LAK on r²SCAN geometries predicts that an In atom (bonded to 5 O; to 4 O without the defect; 3.61 Å from the defect) at an O vacancy (charge 0; the missing O was bonded to 1 In, 1 Ga and 2 Zn; nearest metals Ga at 1.8 Å, In at 2.3 Å, Zn at 2.5 Å, Zn at 2.5 Å and Zn at 3.2 Å) in a-InGaZnO4 (remark: such values missed their lab check, which had only other elements; a learned potential made the glass) has a ¹¹⁵In quadrupole coupling C_Q (eQV_zz/h) of -266 MHz.